Computed values

Calculations on PbHgSeTe (R3m, #160) with PET-OMat-S (machine-learned potential) yield a lowest zone-center optical phonon frequency (negative if imaginary) of 34.12 cm^-1.
With DFT-PBE, we obtain for hexagonal-diamond Ge (P63/mmc) (+1.2% biaxial strain in the (10-10) plane) a lowest zone-center optical phonon frequency (negative if imaginary) of 53.36 cm^-1.
Calculations on Co3Al4 (C2/m, #12) with MEAM (force field) (remark: doubtful: it relaxed to a cell whose proportions differ from the given one's by over 8%) yield a lowest zone-center optical phonon frequency (negative if imaginary) of 164.8 cm^-1.
With SevenNet-0 (machine-learned potential), we obtain for Sc4O3Te3 (P2/m, #10) (remark: doubtful: it relaxed to a cell whose proportions differ from the given one's by over 8%) a lowest zone-center optical phonon frequency (negative if imaginary) of -103.4 cm^-1.
Calculations on HgO (P3221) (+1.5% biaxial strain in the (0001) plane, other dimensions held) with DFT (LDA) yield a lowest zone-center optical phonon frequency (negative if imaginary) of 36.89 cm^-1.
Calculations on a sheet of GeAsSe with SevenNet-l3i5 (machine-learned potential) yield a lowest zone-center optical phonon frequency (negative if imaginary) of 20.96 cm^-1.
With PET-OMat-S (machine-learned potential), we obtain for ordered AlTe0.5S0.5 (R-3m, #166) a lowest zone-center optical phonon frequency (negative if imaginary) of 89.09 cm^-1.
Calculations on CsNbF6 (R-3) with PET-OMAD-S (machine-learned potential) yield a lowest zone-center optical phonon frequency (negative if imaginary) of 46.12 cm^-1.
Calculations on Ga2AsBi (P-4m2) (-2.25% biaxial strain in the (110) plane, other dimensions held) with DFT-PBE yield a lowest zone-center optical phonon frequency (negative if imaginary) of 39.72 cm^-1.
Calculations on 1T-TaS2 (at 8 GPa) with DFT (LDA) yield a lowest zone-center optical phonon frequency (negative if imaginary) of 256.1 cm^-1.
Calculations on Cu3Al (P4/mmm) (-4.5% uniaxial strain along [001]) with DFT-PBE yield a lowest zone-center optical phonon frequency (negative if imaginary) of 142.4 cm^-1.
With GFN1-xTB (tight binding), we obtain for SnSi4C2Ge3 (Cm, #8) a lowest zone-center optical phonon frequency (negative if imaginary) of 30.68 cm^-1.
With non-SCC DFTB (tight binding), we obtain for alpha-quartz SiO2 (P3221) (+2% biaxial strain in the (0001) plane, other dimensions held) a lowest zone-center optical phonon frequency (negative if imaginary) of 96.53 cm^-1.
With DFT-PBEsol, we obtain for a sheet of PtS2 a lowest zone-center optical phonon frequency (negative if imaginary) of 300.2 cm^-1.
Calculations on Co3Pt2Si10 (C2/m, #12) with MACE-MPA-0 (machine-learned potential) yield a lowest zone-center optical phonon frequency (negative if imaginary) of 39.50 cm^-1.
With DFT-PBEsol, we obtain for TaAl (P4/mmm, #123) (uniaxially strained by +2% along [001]) a lowest zone-center optical phonon frequency (negative if imaginary) of 207.0 cm^-1.
With DFT-PBE, we obtain for L12 LaSn3 a lowest zone-center optical phonon frequency (negative if imaginary) of 52.40 cm^-1.
Calculations on SiGe (P3m1) with DFT-PBEsol yield a lowest zone-center optical phonon frequency (negative if imaginary) of 45.10 cm^-1.
With PET-OMAD-S (machine-learned potential), we obtain for HfMo2N3 (P-3m1, #164) a lowest zone-center optical phonon frequency (negative if imaginary) of 119.2 cm^-1.
With DFT-PBE, we obtain for PbGeBr4 (C2/m, #12) a lowest zone-center optical phonon frequency (negative if imaginary) of -91.60 cm^-1.
Calculations on KLiAu2S2 (Amm2, #38) (+1.6% biaxial strain parallel to (001)) with DFT-PBE yield a lowest zone-center optical phonon frequency (negative if imaginary) of -190.4 cm^-1.
With PET-OMat-S (machine-learned potential), we obtain for AgCuNiSn (F-43m) a lowest zone-center optical phonon frequency (negative if imaginary) of 111.0 cm^-1.
Calculations on a sheet of BN with DFT (r2SCAN) yield a lowest zone-center optical phonon frequency (negative if imaginary) of 828.7 cm^-1.
With PET-OMat-S (machine-learned potential), we obtain for In7N2P3As2 (Imm2, #44) a lowest zone-center optical phonon frequency (negative if imaginary) of 35.51 cm^-1.
With SevenNet-0+D3(BJ) (machine-learned potential), we obtain for GaAlAsSb (Pmm2, #25) (-2% biaxial strain parallel to (001)) a lowest zone-center optical phonon frequency (negative if imaginary) of 74.96 cm^-1.
With DFT (r2SCAN), we obtain for MoRu (P-6m2) a lowest zone-center optical phonon frequency (negative if imaginary) of 126.8 cm^-1.
Calculations on CdI2-type SnSe2 (uniaxially strained by -0.75% along [1-100]) with DFT (LDA) yield a lowest zone-center optical phonon frequency (negative if imaginary) of 128.5 cm^-1.
With SevenNet-0 (machine-learned potential), we obtain for TiSiO4 (P-421m) a lowest zone-center optical phonon frequency (negative if imaginary) of 157.8 cm^-1.
With DFT-PBEsol, we obtain for MgZnSe2 (P3m1) a lowest zone-center optical phonon frequency (negative if imaginary) of 50.13 cm^-1 and an average electronic part of the relative permittivity of 5.978.
With MACE-MPA-0 (machine-learned potential), we obtain for CuIn2Al3O8 (Cm, #8) a lowest zone-center optical phonon frequency (negative if imaginary) of 58.96 cm^-1.
With PET-MAD-S 1.6 (machine-learned potential), we obtain for AgInTe2 (P-4m2, #115) (at 1 GPa) a lowest zone-center optical phonon frequency (negative if imaginary) of 29.59 cm^-1.
Calculations on Bi2Te3 (R-3m, #166) (under biaxial strain of +1.6% in the (0001) plane, other dimensions fixed) with PBE+D3(BJ) yield a lowest zone-center optical phonon frequency (negative if imaginary) of 39.91 cm^-1.